Calculated properties

| Formula | Case | Functional | Remark | Rigid dissociation energy for loss of neutral F (no atoms relaxed) [eV] |
|---|---|---|---|---|
| (111)-oriented Si slab with one Si-H bond per top atom, to which 5.2 HF per nm² is then added | recoil ejection of F from the surface, T = 0 K, cell area A = 1.15 nm², outward recoil ⊥ surface, outermost F bound to 1 surface Si | r2SCAN+rVV10 on r2SCAN geometries | the same calculation in r2SCAN missed its lab check on differences between elements' cohesive energies | 6.80 |